DFT results

At the r2SCAN level, monoclinic Bi3ScCr2O12 [#15] shows a pressure coefficient of the band gap dE_g/dP of -78.3 meV/GPa, a theoretical volume deformation potential of the band gap aV of 5.20 eV, a theoretical direct band gap deformation potential ∂Eg,dir/∂ln V of 5.69 eV and a bulk modulus of elasticity of 66.4 GPa. At the r²SCAN+rVV10 level, triclinic C5H5N2NaO4 [#2] shows a pressure coefficient of the band gap dE_g/dP of -83.6 meV/GPa, a theoretical volume deformation potential of the band gap aV of 1.67 eV, a theoretical direct band gap deformation potential ∂Eg,dir/∂ln V of 0.56 eV and a bulk modulus of elasticity of 19.9 GPa.